compound & space group & method & result \\
\hline
Zr$_{4}$AlN$_{2}$ & Cmcm & DFT-PBEsol & square-wire resistivity ρ (w = 8 nm, T = 300 K) 26.0 μΩ·cm \\
Cu$_{8}$In & P$\bar{3}$1m & DFT-r2SCAN & average volume per atom 13 A^3/atom \\
ThTl$_{3}$ & Pm$\bar{3}$m & DFT-r2SCAN & average volume per atom 28 A^3/atom \\
Ti$_{3}$Ni$_{4}$Al$_{2}$ & P$\bar{3}$m1 & DFT-r2SCAN & bulk elastic modulus 165 GPa \\
BaPdBi & Pnma & r2SCAN, with independent particles & film k at 365 nm 2.09; film refractive index at 365 nm 2.57 \\
DyPaO$_{4}$ & P4/mmm & DFT-HSE06 & mass density 9.98 g/cc; decomposition energy (negative if stable) -153 meV/atom \\
ScHf$_{3}$N$_{4}$ & Pm$\bar{3}$m & DFT-r2SCAN & minimum plasma energy over polarizations 8.09 eV; second-highest principal plasma energy divided by the highest 1; solar absorptance α$_{s}$ (flat surface) 12 %; visible light transmittance of a film 200 nm thick 0.00 %; −ε$_{1}$/ε$_{2}$ at 555 nm 8.55; reflectivity R(λ = 555 nm) 93 % \\
Sc$_{3}$RuSi$_{3}$ & C2/m & DFT-r2SCAN & E$_{f}$ -0.9 eV atom⁻¹ \\